First-principles data

PBEsol ΔSCF on r2SCAN+rVV10 geometries predicts that a C atom (bonded to 2 H, N and C) of intact adsorbed BuNH2 on SiO$_2$ (amorphous, dried, strained and exposed Si, free OH: 1.4/nm²) (adsorbed at a surface density of 0.69 × 10¹⁴ per cm²) (remark: its lab check passed, but had no case like this; one small patch, and a learned potential made the glass; the surface is metastable, as it has a lower form) has a binding energy E$_b$ of the carbon 1s level with respect to the vacuum level of the surface without adsorbates (calibrated to one measured line) of 292.48 eV.